DFT results

When a phosphorus-for-silicon substitution adjacent to a hydrogen interstitial in zinc-blende SiGe (space group F-43m, no. 216) (an ordered alloy, charge +1, spin 1/2, about C3v symmetry, nucleus: Si with 4 Ge at 2.39 to 2.40 Å, 5.79 Å from the atom with the most spin, mean of 3 alike) is calculated with PBEsol on HSE06 geometries (remark: this charge is never the stable one), the net unpaired spin inside the atomic Voronoi polyhedron is 0.020 electrons. We ran r2SCAN on HSE06 geometries on an iron interstitial adjacent to a hydrogen interstitial in Si (silicon) (charge +1, spin 1, about Cs symmetry, nucleus: Si with 4 Si at 2.36 to 2.37 Å, 3.04 Å from the atom with the most spin) and found that its net unpaired spin inside the atomic Voronoi polyhedron is -0.002 electrons. We ran r2SCAN on HSE06 geometries on a nitrogen-for-carbon substitution adjacent to a hydrogen interstitial in 4H-silicon carbide (4H polytype, charge +1, spin 1/2, on the quasi-cubic site of C, about Cs symmetry, nucleus: Si with 4 C at 1.88 to 1.91 Å and 1 H at 2.00 Å, 2.0 Å from the atom with the most spin) (remark: this charge is never the stable one) and found that its net unpaired spin inside the atomic Voronoi polyhedron is 0.011 electrons. When an oxygen interstitial in monoclinic hafnium oxide (charge -1, spin 1/2, about C1 symmetry, nucleus: Hf with 8 O at 2.06 to 2.31 Å, 2.1 Å from the atom with the most spin) is calculated with DD-PBE0 on HSE06 geometries (remark: this charge is never the stable one), the net unpaired spin inside the atomic Voronoi polyhedron is -0.015 electrons. We ran DD-PBE0 on HSE06 geometries on a tin-for-silicon substitution adjacent to an oxygen interstitial in α-quartz silica (space group P3221, no. 154) (charge +1, spin 1/2, about C1 symmetry, nucleus: Si with 4 O at 1.60 to 1.62 Å, 4.33 Å from the atom with the most spin) and found that its net unpaired spin inside the atomic Voronoi polyhedron is 0.000 electrons. When P on Si's site next to a vacancy of N in β-Si3N4 (space group P63/m) (charge -3, spin 1/2, on the N site with 3 Si at a mean 1.74 Å, about Cs symmetry, nucleus: P with 2 Si at 2.16 Å, part of the defect and with the most spin) is calculated with DFT-HSE06 (remark: its atoms moved far from the named sites), the net unpaired spin inside the atomic Voronoi polyhedron is 0.557 electrons, the l = 0 projected spin population in the atom's PAW sphere is 0.056 electrons, the atomic p spin population ρp (PAW sphere) is 0.296 electrons and the d-projected spin magnetization within the atom's PAW sphere is 0.007 electrons.